r²SCAN+rVV10 gives the reaction Al-O + HCl → Al-Cl + H-O of one molecule with one Al-O bond in non-crystalline Al₂O₃ (for one 1.79 Å Al–O linkage taken as typical, its attacked Al starting with 4 bonds to O and its outgoing O with 3 to Al at 125° and 134° to the linkage, once the molecule has reacted) (remark: a learned potential made the glass; other bonds change too; the molecule falls apart with no barrier) an Al(attacked)–O(leaving) distance of 2.33 Å, a distance from the molecule-derived Cl to the attacked Al site of 2.24 Å, a separation of the migrating hydrogen from the molecule-derived chlorine of 2.43 Å and a leaving O–transferred H separation of 0.99 Å.